- asymmetric CSL grain boundary in bcc W (Σ = 27, 35.4°, (1 -4 1)/(-11 -4 5)) with an O interstitial, 88 sites prescreened with a machine-learned potential, this one at rank 80 from the most stable, 0.78 solute atoms per square nanometre: GGA-PBEsol (remark: not checked against measurements; it moved off that site as it relaxed) segregation energy vs. lowest-energy bulk site in W (E_seg < 0: bound) -0.94 eV